Formula, Case, Functional, Remark, Stable charge with the Fermi level at the VBM of GaN [e], Stable charge with the Fermi level at the CBM of GaN [e]
F on N's site with added H near the interface of Si3N4 on the polar faces of GaN, "Si3N4/GaN interface 1, gallium-polar (0001) orientation of the GaN, 3.2 Å into the GaN", HISS, one site in one model; shallow levels aren't counted; its depth differs with its charge, 3, 1